Simulation summary

rev-vdW-DF2 gives a single Ag adatom on Ru(0001), with a full layer of H in fcc hollows (remark: the same calculation in r2SCAN+rVV10 missed its lab check on barriers) a hopping diffusion barrier in the easiest direction of 0.194 eV. DD-PBE0 on HSE06 geometries gives C_i in C (No. 227) (charge +1, spin 1/2, about D2 symmetry, nucleus: C with 4 C at 1.51 to 1.55 Å, 2.19 Å from the atom with the most spin, mean of 4 alike) an isotropic ¹³C hyperfine coupling a of 9.96 MHz, an axial ¹³C hyperfine coupling b (A∥ = a + 2b) of 0.88 MHz and a net spin on the atom (in its Voronoi cell) of 0.004 electrons. rev-vdW-DF2//PBE0-D3(BJ) predicts that the gas-phase reaction CH3CH(OH)CH2NCH2 → CH3C(CH2)OH + CH2NH (remark: not checked against measurements) has a reaction enthalpy at 298 K of 61.9 kJ/mol. HSE06 on r²SCAN geometries predicts that an O atom (bonded to 2 In and 1 Zn at 1.85 to 2.09 Å) in amorphous oxide with a metal composition of In:Ga:Zn = 1:1:2 (defect-free, melt-quenched sample 1) (remark: such values missed their lab check; a learned potential made the glass) has a quadrupole coupling C_Q of ¹⁷O of 5.59 MHz. hybrid DFT (HSE06) predicts that a V_O filled by one H in amorphous In-Zn-O, In:Zn = 5:1 (mean over 6 sites with 3 In around the site, Fermi level at the conduction band minimum, against ½O2 and ½H2) (remark: a learned potential made the glass; not checked against measurements) has a formation energy (charge +1) of 2.45 eV. r²SCAN on r²SCAN+rVV10 geometries predicts that a surface Hf atom (bonded to 6 O, and to C of the adsorbate; 1.6 Å below the adsorbate-free surface's top heavy atom) beside intact adsorbed AlEt3 on hydroxylated monoclinic HfO2(-111), with 2.3 terminal OH and 2.3 bridging OH per nm² (coverage 0.76 per nm²) (remark: a bond of the surface opens) has a Bader charge of Hf (ground state) of 2.63 e and a Bader charge of Hf (with the core hole, counting its charge) of 2.72 e. LAK predicts that Ca5Au4 (No. 14) (r²SCAN meta-GGA geometry, axes labelled b, a, c from longest to shortest) has a product ρλ of resistivity and mean free path (constant mean free path, from the conductivity's mean over directions) of 25.8 ×10⁻¹⁶ Ω m². detailed balance with unit sticking on r²SCAN+rVV10//rev-vdW-DF2 predicts that HiPr-amd adsorbed on Al/Ni-terminated NiAl(110) (HiPr-amd: N,N'-diisopropylacetamidine) (remark: the same calculation in rev-vdW-DF2 missed its lab check on binding energies) has a log10 of the desorption rate constant in s⁻¹ (200 °C) of 3.9, a log10 of the desorption rate constant in s⁻¹ (300 °C) of 6.4 and a log10 of the desorption rate constant in s⁻¹ (400 °C) of 8.2. rev-vdW-DF2 on r²SCAN+rVV10 geometries predicts that single Bi atom on freestanding 1T-PtS2 monolayer with one S vacancy in the top S layer (remark: the same calculation in r2SCAN+rVV10 missed its lab check; may not be converged) has a binding energy (at its deepest site, against the free atom, positive if bound) of 3.23 eV, an energy relative to the free atom (at the transition state for passing through) of -0.39 eV, an energy relative to an adatom on the pristine sheet (at its deepest site) of -2.26 eV and an energy relative to an adatom on the pristine sheet (at the transition state for passing through) of 0.58 eV. LC-ωPBE-D3(BJ)/SMD//B3LYP-D4 with no outer waters and a literature proton hydration energy gives [Cu(OH)3(H2O)] = [Cu(OH)4]⁻ + H⁺ in aqueous solution (remark: the same calculation in ωB97M-V/SMD missed its lab check; the method's mean absolute error on like measurements is 4.1 log units) a pKa at 25 °C of 4.3. optB88-vdW//r²SCAN+rVV10 predicts that TiBr4 adsorbed on Cu (111), bare (0.88 nm² periodic slab model) (remark: not checked against measurements) has a molecular adsorption energy (negative if bound) of -1.33 eV. DFT (r2SCAN) gives an O atom (bonded to 1 In, 2 Ga and 1 Zn; to 2 Ga and 1 Zn without the defect; 2.99 Å from the defect) at an O vacancy (charge 0; the missing O was bonded to 2 In and 1 Zn; nearest metals In at 1.6 Å, In at 1.7 Å, Zn at 2.2 Å, Ga at 3.2 Å and Zn at 3.3 Å) in low-density a-InGaZnO4 (ρ = 5.24 g/cm³) (remark: such values missed their lab check; a learned potential made the glass) a quadrupole coupling C_Q of ¹⁷O of 3.25 MHz and a field-gradient asymmetry η of 0.60.